Computed values

C1 Hf1 N1 Zr1 (space group P4/mmm, No. 123), neutral native N interstitial ($\mathrm{N_{i}}$), supercell size: 32 atoms by r2SCAN meta-GGA => largest displacement of a host atom 0.234 angstrom